At the Stillinger-Weber (force field) level, ordered ZnSe0.25S0.25Te0.5 (space group P-42m) shows an energy of mixing from Zn2SeTe and Zn2STe in the P-4m2 structure of 1.024 meV/atom.